{"formula": "PaSn2Br8", "sg": "C2/m", "xc": "r2SCAN+rVV10 shifted to the HSE06 gap", "n (E ∥ b, λ = 589 nm)": 1.96, "real part of the refractive index at 589 nm with the electric field 24° off the a axis": 2.06, "n(589 nm) at 26° from c": 2.11}
{"formula": "beta-sodium monouranate", "sg": "#61", "xc": "r2SCAN shifted to the HSE06 gap", "refractive index along the a axis at 589 nm": 1.94, "n (E ∥ b, λ = 589 nm)": 1.93, "index of refraction for c-polarized light (589 nm)": 1.92}
{"formula": "C15H16N2O3", "sg": "#2", "xc": "r2SCAN+rVV10 shifted to the HSE06 gap", "principal refractive index at 589 nm (57° from b)": 1.64, "real part of the refractive index at 589 nm with the electric field 15° off the a axis": 1.74, "principal refractive index at 589 nm (38° from b)": 1.96}
{"formula": "C10H12I4N2Pb", "sg": "P21/c", "xc": "r2SCAN+rVV10 shifted to the HSE06 gap", "n(589 nm) at 38° from c": 2.27, "n (E ∥ b, λ = 589 nm)": 2.30, "real part of the refractive index at 589 nm with the electric field 38° off the a axis": 2.33}
{"formula": "CuHg2BS4", "sg": "#82", "xc": "r2SCAN shifted to the HSE06 gap", "no(589 nm)": 3.37, "index of refraction for c-polarized light (589 nm)": 2.98}
{"formula": "C19H14F2O5", "sg": "#2", "xc": "r2SCAN+rVV10 shifted to the HSE06 gap", "principal refractive index at 589 nm (20° from b)": 1.61, "real part of the refractive index at 589 nm with the electric field 42° off the a axis": 1.85, "n(589 nm) at 30° from c": 1.98}
{"formula": "C10H11N3O4", "sg": "#2", "xc": "r2SCAN+rVV10 shifted to the HSE06 gap", "principal refractive index at 589 nm (39° from b)": 1.53, "real part of the refractive index at 589 nm with the electric field 41° off the a axis": 1.86, "n(589 nm) at 41° from c": 1.96}
{"formula": "Rb2KCoF6", "sg": "C2/m", "xc": "r2SCAN+U shifted to the HSE06 gap", "RI at 589 nm (almost normal to the bc plane)": 1.48, "n (E ∥ b, λ = 589 nm)": 1.49, "n(589 nm) at 9° from c": 1.50}